Calculated properties

- O vacancy with 2 of its neighboring O swapped for 2 N, near the a-Al2O3/a-InGa3Zn2O8 interface, 0.7 Å into the amorphous Al2O3 from interface 1: HSE06 hybrid DFT (remark: one site in one model) net spin moment (charge state +2) 0.00 μB
- an N vacancy near the interface of SiO2 on the polar faces of GaN, 1.3 Å into the GaN from interface 1, the Ga face, (0001), of GaN against SiO2, at a site bonded to 4 Ga: HSE06 hybrid DFT (remark: one site in one model; the defect moves or rebonds away from this site) net spin moment (charge state -1) 0.00 μB, shortest distance across the vacancy, Ga-Ga (charge state -1) 3.24 Å